First-principles data

compound  space group  system  functional  result
InSnO2  R-3m  neutral Sn vacancy  r2SCAN  change of the net moment by a vacancy 0.00 μB
CaCrTi(PO4)3  R3c  -  r2SCAN+U  volume 13 Å³/atom